Simulation summary

1. Mg3CdTe4 in P-43m, Fe on Cd's site, an ordered alloy: HSE06 (remark: this method missed its lab check on levels) zero-phonon line (ZPL) for electron capture at q = +1 2.55 eV, lattice reorganization energy λ (e⁻ capture, initial q = +1) 0.26 eV, mean phonon energy ħω for electron capture at q = +1 28 meV, lower bound on the HR factor for electron capture at charge +1 9.4, classical nonradiative multiphonon (NMP) barrier for electron capture in charge state +1 4.96 eV, PL peak position for radiative electron capture by the +1 charge state 2.28 eV